crystal; symmetry; system; method; remark; result; lab value
In₃TeSeS; -; isolated sheet; MACE-MPA-0 (machine-learned potential); -; E_form -0.47 eV per atom; -
cubic BiTi; Fm3̄m; -; PBEsol; without LO-TO splitting; highest-frequency Γ mode without LO–TO splitting 216 cm^-1; -
rhombohedral ordered Sc₀.₇₅Ga₀.₂₅N; R3̄m; -; HSEsol; -; theoretical smallest direct gap 2.685 eV; -
trigonal Al₂InBN₄; P3m1; -; SCAN; -; theoretical smallest direct gap 1.568 eV; -
GeBi₂Te₄; -; isolated sheet, both in-plane lattice constants changed by +1%; HSE06; doubtful; E_vac − E_CBM 4.23 eV; -
LiTiPt2; Fm-3m; -; r2SCAN; -; theoretical energy band gap 0.00 eV; -
tetragonal ZrHf₂Sr₃O₉; P4/mmm; -1.5% equibiaxial strain in (001); SevenNet-l3i5 (machine-learned potential); -; atomic volume 14.1 Å^3/atom; -
PbRuO4; Cmmm; at 8 GPa; LDA; -; "density of states within about 0.4 eV of the Fermi energy 0.579 states/eV per atom; maximum atom-resolved spin moment 0.852 μ_B"; -
trigonal ordered Ge₀.₇₅Si₀.₂₅; P3m1; +1.5% equibiaxial strain in (0001); Tersoff (force field); -; "energy relative to the unstrained structure 5.768 meV per atom; average in-plane stress (σxx + σyy)/2 (tensile > 0) 2.741 GPa"; -
AgInCr4Se8; F-43m; -; r2SCAN; -; maximum atom-resolved spin moment 2.882 μ_B; -
SiC; P3m1; -; HSE06; -; theoretical smallest direct gap 3.942 eV; SiC (cubic, F-43m): smallest direct gap = 6.0 eV (300 K)
orthorhombic Ga₂Ca₅As₆; Pbam; +1.2% equibiaxial strain in (100); PBE0; -; theoretical smallest direct gap 1.471 eV; -
orthorhombic Sn₃Ni₃Ti₂Hf; Imm2; -0.8% [001] uniaxial strain; PBE; -; atomic volume 18.0 Å^3/atom; -
trigonal VTiI₆; P3̄1m; under uniaxial strain of +1% in the [0001] direction, other dimensions fixed; PBE+D3(BJ); -; "average nearest-neighbor distance 2.758 Å; minimum first-shell coordination distance d_min of I 2.757 Å; longest center-to-vertex distance in the I coordination polyhedron 2.760 Å"; -
tetragonal ZnAgRe₂; P4/mmm; -; PBEsol; -; E_form 0.58 eV per atom; -
tetragonal NbZrHfN₃; I4mm; +1% equibiaxial strain in (110); LDA; doubtful: the average over energy may be far from the value at the Fermi level itself, and can even change the other way; density of states within about 0.2 eV of the Fermi energy 0.324 states/eV per atom; -